DFT results

r2SCAN run on Tb2Ni2In (Cmmm) finished: K_0 = 84 GPa
r2SCAN run on Zr4CoCu (P4/mcc) finished: K_0 = 113 GPa
r2SCAN run on Ba12Ag6In (Im-3) finished: K_0 = 15 GPa
r2SCAN run on Ru3Al2B2 (Cmmm) finished: K_0 = 252 GPa
r2SCAN run on Cu3GeSeS3 (Cm) finished: K_0 = 83 GPa
r2SCAN run on Ti2Fe3Ge (P63/mmc) finished: K_0 = 148 GPa
r2SCAN run on TiRhPdPt (Pmmm) finished: K_0 = 237 GPa
r2SCAN run on CaLaPt2 (Amm2) finished: K_0 = 80 GPa
r²SCAN+rVV10 run on Y3Sb2P (P-3m1) finished: K_0 = 73 GPa
r2SCAN run on V2Ru3Ir (P2/m) finished: K_0 = 298 GPa
r2SCAN run on NdRu2P2 (I4/mmm) finished: K_0 = 106 GPa
r2SCAN run on Sc2FePtC (P4/mmm) finished: K_0 = 139 GPa
r2SCAN run on Zn3Se2S (Cc) finished: K_0 = 69 GPa
r2SCAN run on HfNbGeC (P-3m1) finished: K_0 = 183 GPa
r2SCAN run on ScZrNiIr (F-43m) finished: K_0 = 158 GPa
r2SCAN run on PrBi2O4I (P4/mmm) finished: K_0 = 68 GPa
r2SCAN run on La2Cu2O2TeS (P4mm) finished: K_0 = 81 GPa
r²SCAN+rVV10 run on BaP15 (P-1) finished: K_0 = 31 GPa
r²SCAN+rVV10 run on BaAg2GeTeS3 (P1) finished: K_0 = 35 GPa
r2SCAN run on TaO(AsO4) (P4/n) finished: K_0 = 76 GPa
r2SCAN run on V2Cr4Al3C3 (C2/c) finished: K_0 = 157 GPa
r2SCAN run on La2S6O21 (P-1) finished: K_0 = 38 GPa
r2SCAN run on Y3PSe2 (P-3m1) finished: K_0 = 84 GPa
r2SCAN run on SrSi2O5 (Cmce) finished: K_0 = 138 GPa
r2SCAN run on Ti2RuAl3 (P63/mmc) finished: K_0 = 150 GPa
r²SCAN+rVV10 run on cesium hexachloroniobate(V) (C2/c) finished: K_0 = 15 GPa
r²SCAN+U run on Fe5P6TeO24 (P1) finished: K_0 = 114 GPa
r²SCAN+U run on Rb3Cr(OH)6 (R-3c) finished: K_0 = 28 GPa
r2SCAN run on Zr2RhAl3 (R-3m) finished: K_0 = 144 GPa
r2SCAN run on ScCu2Au (Pmmn) finished: K_0 = 127 GPa
r2SCAN run on MgRhPdSn (F-43m) finished: K_0 = 145 GPa
r2SCAN run on CsAc(CO3)2 (C2/c) finished: K_0 = 46 GPa